InGaSSe in P3m1, neutral In interstitial, 32-atom cell, from the pure elements
functional: PET-OMat-S+D3(BJ) (machine-learned potential)
formation energy: 1.1 eV

monoclinic Sn3GeS6Se2 in C2/m, monoclinic
functional: PET-OMAD-S (machine-learned potential)
polycrystalline shear modulus in the Voigt-Reuss-Hill approximation: 26.74 GPa
VRH-averaged elastic modulus E: 65.79 GPa
highest zone-center phonon frequency of the computed cell: 317.1 cm⁻¹
ΔH_mix relative to Sn2S3Se (R-3m) and Ge2S3Se (R-3m): 10.24 meV/atom
Poisson's ratio (Voigt–Reuss–Hill average): 0.230
longitudinal sound velocity vl (polycrystalline): 4.008 km/s